## single-layer SnO/Bi(01-12) interface
r2SCAN+rVV10 with HSE06 band edges results
remark: this method failed a lab check: a barrier's change between two contacts, against spectra
n-type Schottky barrier height: 1.86 eV
p-type Schottky barrier height: 2.13 eV

## LaSe(100) (Fm-3m)/CdZnTe₂(100) (P-4m2) [zincblende (110)] stack
r2SCAN+rVV10 results
remark: this method failed a lab check: work of separation
work of interfacial separation: 0.812 J m⁻²

## film of Ba on InP(100)
r2SCAN with HSE06 band edges results
remark: this method failed a lab check: a barrier's change between two contacts on one III–V crystal; this method failed a lab check: a barrier's change between two nitrides or other such compounds on Si or Ge
n-type Schottky barrier height: 0.363 eV
p-type Schottky barrier height: 0.974 eV

## Cd₂AsBr (space group I-42d, no. 122)
r2SCAN+rVV10 results
ΔEf: -0.44 eV atom⁻¹

## YF₃(010) (Pnma)/Ba₃In₂O₆(001) (I4/mmm) interface
r2SCAN+rVV10 with HSE06 band edges results
valence-band edge of the film above that of the substrate: -5.69 eV
conduction-band edge of the film above that of the substrate: 2.51 eV

## PbSb₂O₆(11-20) (P-31m)/Si(110) (Fd-3m) interface, fit 2
r2SCAN+rVV10 with HSE06 band edges results
valence-band edge of the film above that of the substrate: -2.07 eV
conduction-band edge of the film above that of the substrate: 0.0307 eV

## Au(111) (Fm-3m)/BaSe₃(001) (P-42₁m) stack, fit 2
r2SCAN+rVV10 results
shortest film–substrate distance: 2.57 Å
dipole potential step across the interface: 0.0719 eV

## RbTmS₂(10-14) (R-3m) covered by NiSi₂(111) (Fm-3m), fit 2
r2SCAN+rVV10 with HSE06 band edges results
remark: this method failed a lab check: a barrier's change between two metals on one substrate; 4f levels left out
n-type Schottky barrier height: 1.07 eV
p-type Schottky barrier height: 2.12 eV

## Ga₂O₃(0001) (R-3c)/Rb₂Se(111) (Fm-3m) interface
r2SCAN+rVV10 with HSE06 band edges results
valence-band edge of the film above that of the substrate: -1.37 eV
conduction-band edge of the film above that of the substrate: 0.631 eV

## CuGaTe₂(110) (I-42d)/ZrOS(110) (P2₁3) interface
r2SCAN+rVV10 with HSE06 band edges results
valence-band edge of the film above that of the substrate: 2.21 eV
conduction-band edge of the film above that of the substrate: -0.0708 eV

## Si₀.₈₁₂₅Ge₀.₁₈₇₅/Si₀.₅₃₁₂₅Ge₀.₄₆₈₇₅ heterojunction, strained to Si₀.₅Ge₀.₅ (001)
HSE06+SOC results
conduction-band edge of the second layer above that of the first layer: 0.262 eV
valence-band edge of the first layer above that of the second layer: -0.156 eV
calculated Eg(first layer): 0.849 eV
calculated Eg(second layer): 0.955 eV

## interface between Nb(110) and polar orthorhombic hafnia-type HfO₂(210)
r2SCAN+rVV10 with HSE06 band edges results
n-type Schottky barrier height: 1.81 eV

## Cu₂TeCl (space group I-42d, no. 122)
r2SCAN+rVV10 results
bulk modulus: 54 GPa

## ZrO₂(001) (P4₂/nmc) covered by Mo₂GaC(0001) (P6₃/mmc)
r2SCAN+rVV10 with HSE06 band edges results
remark: this method failed a lab check: a barrier's change between two metals on one substrate
n-type Schottky barrier height: 1.35 eV
p-type Schottky barrier height: 4.34 eV

## monolayer WSeTe stacked on monolayer PbFI
r2SCAN+rVV10 results
interfacial binding energy (Eb): 12.8 meV Å⁻²
d_interlayer: 3.89 Å
interlayer dipole step: 0.0620 eV

## InP/In₀.₈₇₅Ga₀.₁₂₅P heterojunction, strained to In₀.₈₇₅Ga₀.₁₂₅P (110)
HSE06+SOC results
conduction-band edge of the second layer above that of the first layer: -0.0208 eV
valence-band edge of the first layer above that of the second layer: 0.0465 eV
calculated Eg(first layer): 1.42 eV
calculated Eg(second layer): 1.44 eV

## In(101) (I4/mmm)/YCu₅(0001) (P6/mmm) stack
r2SCAN+rVV10 results
work of interfacial separation: 2.29 J m⁻²
shortest film–substrate distance: 2.71 Å
junction contact potential: -0.637 eV

## CuAlSe₂(101) (I-42d) covered by Zr(0001) (P6₃/mmc)
r2SCAN+rVV10 with HSE06 band edges results
remark: this method failed a lab check: a barrier's change between two metals on one substrate
n-type Schottky barrier height: 0.618 eV
p-type Schottky barrier height: 1.69 eV

## InS(100) (Pnnm) covered by Rh(100) (Fm-3m), fit 3
r2SCAN+rVV10 with HSE06 band edges results
remark: this method failed a lab check: a barrier's change between two metals on one substrate
n-type Schottky barrier height: 0.420 eV
p-type Schottky barrier height: 1.47 eV

## AlN(11-20) (P6₃mc) covered by In(001) (I4/mmm)
r2SCAN+rVV10 with HSE06 band edges results
remark: this method failed a lab check: a barrier's change between two metals on one substrate
n-type Schottky barrier height: 2.43 eV
p-type Schottky barrier height: 3.22 eV

## Fm-3m Ag(111) on Pm-3n Nb3Au(111)
r2SCAN+rVV10 results
work of interfacial separation: 2.83 J m⁻²
shortest film–substrate distance: 2.72 Å
junction contact potential: 0.679 eV

## CaZnF₄(112) (I4₁/a)/YCuS₂(100) (Pnma) stack, fit 2
r2SCAN+rVV10 results
work of interfacial separation: 1.06 J m⁻²
shortest film–substrate distance: 2.10 Å
dipole potential step across the interface: -0.727 eV

## ScHf (space group P-6m2, no. 187)
r²SCAN results
cell volume per atom: 23.2 Å³/atom

## interface between Cr(110) and rutile-type TiO₂(110)
r2SCAN+rVV10 results
vertical distance across the interface: 1.20 Å

## Pna21 CdP2(100) on I-42d CuGaSe2(103)
r2SCAN+rVV10 with HSE06 band edges results
valence-band edge of the film above that of the substrate: 0.0352 eV
conduction-band edge of the film above that of the substrate: 0.789 eV

## HfRu(110) (Pm-3m)/Ca(110) (Fm-3m) stack, fit 2
r2SCAN+rVV10 results
work of interfacial separation: 1.97 J m⁻²
shortest film–substrate distance: 3.02 Å
junction contact potential: 1.58 eV

## Ir on Ge(001)
r2SCAN with HSE06 band edges results
n-type Schottky barrier height: 0.749 eV
p-type Schottky barrier height: -0.0959 eV
measured: Ir on Ge: Schottky barrier for electrons = 0.42 eV (300 K, n-type; average where reported values spread)

## monolayer ZrNCl on NiSi2(111)
r2SCAN+rVV10 with HSE06 band edges results
remark: this method failed a lab check: a barrier's change between two contacts, against spectra
n-type Schottky barrier height: 0.257 eV
p-type Schottky barrier height: 2.62 eV

## R-3m NaInS2(10-14) on Fd-3m MgAl2O4(110)
r2SCAN+rVV10 results
work of interfacial separation: 1.06 J m⁻²
shortest film–substrate distance: 2.13 Å
dipole potential step across the interface: 0.186 eV

## FeAs₂(010) (Pnnm)/LaYO₃(110) (Pnma) stack, fit 2
r2SCAN+rVV10 results
work of interfacial separation: 0.909 J m⁻²
shortest film–substrate distance: 1.83 Å
dipole potential step across the interface: 3.49 eV

## Pm-3m Ni3Si(110) on Fm-3m Al(110), fit 2
r2SCAN+rVV10 results
work of interfacial separation: 4.78 J m⁻²
shortest film–substrate distance: 2.33 Å
junction contact potential: 0.267 eV

## (Na,Dy)Ox-inserted amorphous SiO₂/HfO₂ (inserted cations: 75% Na, 25% Dy)
r²SCAN results
remark: a learned potential made the glass
gate threshold voltage shift: -1.34 V
additional thickness: 1.80 Å
(E − E_crystalline oxide) per cation: -0.958 eV